Calculated properties

[DFT (r2SCAN)] HfGeBr3Cl3 (space group No. 146): density = 4.16 g/cm³, energy above competing phases = 58 meV/atom, cohesive energy = 3.67 eV/atom
[r2SCAN+rVV10] Mg3Sb2 (space group No. 198): calculated least direct gap = 2.07 eV